Computed values

1. SiO2(101) (α-cristobalite, 4.9 single silanols/nm²), reaction La-O-H* + Ti(OMe)4 → La-O-Ti(OMe)3* + MeOH (next cycle's ligand exchange; following O-H* + LaCp3 → O-La(C5H5)2* + CpH and then O-La(C5H5)2* + H2O → O-La(C5H5)(OH)* + CpH and then O-La(C5H5)(OH)* + H2O → O-La(OH)2* + CpH; the grafted La is bonded to two O and two OH of the surface), slab area 1.63 nm² per cell: r²SCAN+rVV10 (remark: the starting surface has a lower form) saddle-point distance R(H···O) of the bond formed in the reaction 1.20 Å, saddle-point distance R(Ti···O) of the bond formed in the reaction 1.87 Å, saddle-point distance R(O···H) of the bond broken in the reaction 1.22 Å, saddle-point distance R(Ti···O) of the bond broken in the reaction 2.18 Å, lower limit of the transition-state imaginary vibrational frequency 913 cm-1